1. a-SiO2 with a surface OH coverage of 4.1 per nm², dicarbonyl(cyclopentadienyl)cobalt adsorbed on a full inhibitor layer of (dimethylamino)trimethylsilane (bound by SiMe3(NMe2) + H* → SiC3H9* + C2H7N; 2.8 per nm²), less one molecule per cell,, A = 1.45 nm², P = 10 Pa: transition-state theory on rev-vdW-DF2//r2SCAN+rVV10 (remark: not checked against measurements; one patch of a glass that a learned potential made; the slab has a lower form; with estimated vibrations) log10 of the equilibrium fractional coverage of the molecular (non-dissociated) precursor state at 250 °C, ignoring its reactions -8.4
2. bare Cu(111), reaction C4H9S* → C4H8S + H* at a full inhibitor layer of diethyl sulfide (bound by Et2S → C4H9S* + ½ H2; 2.7 per nm²), 1.48 nm² cell: transition-state theory on rev-vdW-DF2//r2SCAN+rVV10 (remark: r2SCAN+rVV10 missed its lab check on layers' densities and losses) Arrhenius activation energy for the forward reaction (250 °C) 1.05 eV, decadic logarithm of the rate constant for the forward step in s⁻¹ at 250 °C 3.3, log10 of the reverse rate constant in s⁻¹ at 250 °C 6.3, Arrhenius-form activation energy for release of the gaseous product from the surface at 250 °C 0.63 eV, decadic logarithm of the rate constant for release of the gaseous product from the surface in s⁻¹ at 250 °C 10.9
3. (110) face of silicon in which every outermost atom carries one hydrogen atom, reaction Si-H* + MoOCl4 → Si-MoOCl3* + HCl, in-plane cell area 1.25 nm²: optB88-vdW//r2SCAN+rVV10 (remark: r2SCAN+rVV10 missed its lab check on barriers; a lower path may exist; a spin crossing wasn't calculated; its electronic state is in doubt) transition-state energy relative to the separated reactants 0.72 eV
4. Ru (0001), bare, reaction [C5H14NSi]* + Ta(NtBu)(NMe2)3 → NMe2* + [C5H14NSi]Ta(NtBu)(NMe2)2* (Ta(NtBu)(NMe2)3 = (tert-butylimido)tris(dimethylamido)tantalum) at a full inhibitor layer of (dimethylamino)trimethylsilane (bound by SiMe3(NMe2) → SiC5H14N* + ½ H2; 1.9 per nm²), A = 1.57 nm², P = 10 Pa: transition-state theory on optB88-vdW//r2SCAN+rVV10 (remark: not checked against measurements; from a constrained structure, not a true saddle; with estimated vibrations) log10 of the forward rate constant from the adsorbed state (s⁻¹) at 250 °C -18.6
5. Si0.5Ge0.5(100) carrying OH on the Si and H on the Ge of each dimer, alternately on either side of the row, reaction Ge-H* + MoO2Cl2 → Ge-MoO2Cl* + HCl, A = 1.22 nm², P = 10 Pa: transition-state theory on r2SCAN+rVV10 (remark: this method missed its lab check on sticking probabilities; a lower path may exist; a lower, reacted state exists; one random arrangement of the alloy; other bonds change too; with estimated vibrations) log₁₀ of the net reaction rate per surface site (s⁻¹) at 150 °C, side reactions ignored -3.1, log₁₀ of the net reaction rate per surface site (s⁻¹) at 250 °C, side reactions ignored -2.7, log₁₀ of the net reaction rate per surface site (s⁻¹) at 350 °C, side reactions ignored -2.4, log₁₀ of the net reaction rate per surface site (s⁻¹) at 450 °C, side reactions ignored -2.2
6. bare TiN(100), reaction Ru(acac)2(CO)2 → C12H13O6Ru* + H* (by C-H scission, with the H going to the surface's N; Ru(acac)2(CO)2 = bis(acetylacetonato)dicarbonylruthenium) at a full inhibitor layer of aniline (bound by aniline → C6H6N* + ½ H2; 4.5 per nm²), 1.78 nm² cell, gas at 10 Pa: transition-state theory on r2SCAN+rVV10 (remark: not checked against measurements; from a constrained structure, not a true saddle; the final products' energy is unknown; with estimated vibrations) log₁₀ of the net reaction rate per surface site (s⁻¹) at 150 °C, side reactions ignored -45.7, log₁₀ of the net reaction rate per surface site (s⁻¹) at 250 °C, side reactions ignored -38.0, log₁₀ of the net reaction rate per surface site (s⁻¹) at 350 °C, side reactions ignored -32.7
7. amorphous HfO2 with 6.7 OH per nm², reaction O-[C3H9Si]* + HfCp(OMe)3 → O-Hf(C5H5)(OMe)2* + [C3H9Si]OMe (HfCp(OMe)3 = (cyclopentadienyl)trimethoxohafnium) at a full inhibitor layer of (dimethylamino)trimethylsilane (bound by SiMe3(NMe2) + H* → SiC3H9* + C2H7N; 2.5 per nm²), less one molecule per cell,, 1.19 nm² cell, gas at 10 Pa: transition-state theory on HSE06-D3(BJ)//r2SCAN+rVV10 (remark: not checked against measurements; from a constrained structure, not a true saddle; one patch of a glass that a learned potential made; with estimated vibrations) log₁₀ of the net reaction rate per surface site (s⁻¹) at 150 °C, side reactions ignored -4.1, log₁₀ of the net reaction rate per surface site (s⁻¹) at 250 °C, side reactions ignored -4.1, log₁₀ of the net reaction rate per surface site (s⁻¹) at 350 °C, side reactions ignored -4.4
8. bare TaN(100) (cubic, distorted), reaction [C2H3O2]* + MoO2Cl2 → Cl* + [C2H3O2]MoO2Cl* at a full inhibitor layer of acetic acid (bound by AcOH → C2H3O2* + ½ H2; 5.2 per nm²), in-plane cell area 1.54 nm²: optB88-vdW//r2SCAN+rVV10 (remark: not checked against measurements; an unconfirmed saddle; the adsorbed precursor is ionized, so this holds only at about one per cell; the ideal slab's distortion is peculiar to this cell) E_a from the adsorbed state 1.06 eV
9. 4H-SiC(0001) with 1 ML of H (one atop each surface Si), reaction Ru(tmm)(CO)3 → Ru(tmm)(CO)2* + CO (Ru(tmm)(CO)3 = tricarbonyl(trimethylenemethane)ruthenium), A = 0.98 nm², P = 10 Pa: transition-state theory on r2SCAN+rVV10 (remark: this method missed its lab check on sticking probabilities; on the hexagonally stacked one of this polytype's two terraces) E_a(from adsorbed state, 250 °C) in the Arrhenius rate law 1.93 eV, log10 A (s⁻¹), reaction from the adsorbed state, 250 °C 14.1, log10 of the forward rate constant from the adsorbed state (s⁻¹) at 250 °C -4.5, log10 of the reverse rate constant in s⁻¹ at 250 °C 6.2, lg of the reactive collision probability at the surface at 250 °C -19.1
10. Mo (110), bare, reaction [C4H9O3P]H* + MoF6 → [C4H9O3P]MoF5* + HF at a full inhibitor layer of butylphosphonic acid (bound by BuPO3H2 → PC4H10O3* + ½ H2; 5.9 per nm²), A = 1.54 nm², P = 10 Pa: transition-state theory on r2SCAN+rVV10 (remark: not checked against measurements; each molecule is taken to wait as the bound ion; from a constrained structure, not a true saddle; its electronic state is in doubt; the adsorbed precursor is ionized, so this holds only at about one per cell; with estimated vibrations) E_a(from adsorbed state, 400 °C) in the Arrhenius rate law 4.29 eV, log10 A (s⁻¹), reaction from the adsorbed state, 400 °C 12.3, log10 of the forward rate constant from the adsorbed state (s⁻¹) at 400 °C -19.8
11. bare WC(0001), ending in W, reaction MoO2Cl2 → MoO2Cl* + Cl*, 0.88 nm² cell: RPBE//r2SCAN+rVV10 (remark: not checked against measurements) ΔE_rxn (separated reactants → adsorbed products, surface annealed) -3.35 eV
12. hydroxylated monoclinic ZrO2(-111), with 4.5 bridging OH per nm², carrying the product of Ru(acac)2(CO)2 → Ru(acac)(CO)2* + acac*, reaction Ru(acac)(CO)2* + H2 → RuH(CO)2* + Hacac, A = 1.33 nm², P = 10 Pa: transition-state theory on r2SCAN+rVV10 (remark: not checked against measurements; a higher saddle may lie on the way; the precursor's own reaction is doubtful) E_a(from adsorbed state, 250 °C) in the Arrhenius rate law 1.33 eV, log10 A (s⁻¹), reaction from the adsorbed state, 250 °C 10.3, log10 of the forward rate constant from the adsorbed state (s⁻¹) at 250 °C -2.5, log10 of the reverse rate constant in s⁻¹ at 250 °C 12.9, lg of the reactive collision probability at the surface at 250 °C -15.3
13. Pt (111), bare, H2 adsorbed on a full inhibitor layer of acetylacetone (enol) (bound by Hacac → C5H7O2* + ½ H2; 2.4 per nm²), in-plane cell area 1.67 nm²: optB88-vdW//r2SCAN+rVV10 (remark: r2SCAN+rVV10 missed its lab check on layers' densities and losses) molecular E_ads, negative for exothermic adsorption -0.10 eV
14. W (110), bare, reaction [C6H5N]H* + AlMe2(OiPr) → [C6H5N]AlMe(OiPr)* + CH4 (AlMe2(OiPr) = isopropoxodimethylaluminium) at a full inhibitor layer of aniline (bound by aniline → C6H6N* + ½ H2; 2.7 per nm²), A = 1.48 nm², P = 10 Pa: transition-state theory on r2SCAN+rVV10 (remark: not checked against measurements; with estimated vibrations) E_a(from adsorbed state, 250 °C) in the Arrhenius rate law 1.28 eV, log10 A (s⁻¹), reaction from the adsorbed state, 250 °C 13.1, log10 of the forward rate constant from the adsorbed state (s⁻¹) at 250 °C 0.7, log10 of the reverse rate constant in s⁻¹ at 250 °C -0.1, lg of the reactive collision probability at the surface at 250 °C -6.0
15. a-MoO3 with 4.1 OH/nm² (Mo native oxide model), tricarbonyl(trimethylenemethane)ruthenium adsorbed on a full inhibitor layer of bis(dimethylamino)dimethylsilane (bound by SiMe2(NMe2)2 + H* → SiC4H12N* + C2H7N; 2.0 per nm²), less one molecule per cell,, in-plane cell area 1.46 nm²: r2SCAN+rVV10 (remark: one patch of a glass that a learned potential made; the reference layer relaxed to a lower form) shortest C–O distance between the molecule and the surface (C in the molecule, O in the surface) 3.03 Å, height of the precursor Ru atom above the topmost heavy atom of the undisturbed layer -1.5 Å, net molecular charge in the adsorbed state (Bader partitioning) 0.00 e
16. non-crystalline Si3N4 with 4.3 surface NH2 and 4.3 surface NH per square nanometer, reaction N-H* + Hf(NMe2)4 → N-Hf(NMe2)3* + HNMe2 (Hf(NMe2)4 = tetrakis(dimethylamido)hafnium) at a full inhibitor layer of (3-aminopropyl)triethoxysilane (bound by APTES → SiC9H22NO3* + H*; 1.7 per nm²), A = 1.16 nm², P = 10 Pa: transition-state theory on HSE06-D3(BJ)//r2SCAN+rVV10 (remark: not checked against measurements; an unconfirmed saddle; its edge-sharing tetrahedra may be unusually reactive; one patch of a glass that a learned potential made; the reference layer relaxed to a lower form; the separated products may be too high; the slab has a lower form; with estimated vibrations) log₁₀ of the net reaction rate per surface site (s⁻¹) at 150 °C, side reactions ignored -8.0, log₁₀ of the net reaction rate per surface site (s⁻¹) at 250 °C, side reactions ignored -8.0, log₁₀ of the net reaction rate per surface site (s⁻¹) at 350 °C, side reactions ignored -7.9
17. Cu2O(100) with 5.6 bridging OH/nm² (model of native copper oxide), reaction Ru(EtCp)2 → C14H17Ru* + H* (by C-H scission, and then H2O leaves to the gas; Ru(EtCp)2 = bis(ethylcyclopentadienyl)ruthenium) at a full inhibitor layer of 3-hexyne (bound by hexyne + H* → C6H11*; 2.8 per nm²), less one molecule per cell,, in-plane cell area 1.43 nm²: rev-vdW-DF2//r2SCAN+rVV10 (remark: not checked against measurements) transition-state energy relative to the separated reactants 0.61 eV, E_a from the adsorbed state 1.55 eV, inhibitor-induced shift in transition-state energy (inhibited minus uninhibited surface, each at its best site) -0.09 eV, reaction energy to the adsorbed products, relative to the separated reactants 0.45 eV, overall reaction energy, separated reactants to separated products 0.42 eV
18. a-Al2O3 with a surface OH coverage of 7.2 per nm², reaction C8H11O3Si* + H* → C8H12O3Si at a full inhibitor layer of trimethoxy(phenyl)silane (bound by SiPh(OMe)3 + H* → SiC8H11O2* + CH4O; 1.8 per nm²), in-plane cell area 1.11 nm²: optB88-vdW//r2SCAN+rVV10 (remark: r2SCAN+rVV10 missed its lab check on layers' densities and losses; one patch of a glass that a learned potential made; the slab has a lower form) activation energy (E_act) 0.58 eV, reaction energy excluding product desorption 0.55 eV, ΔE_rxn (separated products) 2.18 eV, by-product desorption energy 1.63 eV
19. rutile SnO2(110) with 4.7 nm⁻² terminal OH and 4.7 nm⁻² bridging OH, reaction O-H* + MoCl5 → O-MoCl4* + HCl, in-plane cell area 1.29 nm²: rev-vdW-DF2//r2SCAN+rVV10 (remark: r2SCAN+rVV10 missed its lab check on barriers; includes a surface proton's move; other bonds change too; sensitive to the slab's thickness; the saddle may be that of another motion) E_a from the adsorbed state 0.77 eV
20. AlN(0001), with NH2 on three in four of the top Al atoms and NH3 on the rest, carrying the product of N-H* + Ru(dmpd)2 → N-Ru(dmpd)* + Hdmpd, reaction Ru(dmpd)* + H2 → RuH* + Hdmpd, in-plane cell area 1.00 nm²: HSE06-D3(BJ)//r2SCAN+rVV10 (remark: not checked against measurements; the polar slab has an unscreened field; the precursor's own reaction is doubtful; the reference surface relaxed to a lower form) reaction energy to the adsorbed products, relative to the separated reactants 0.37 eV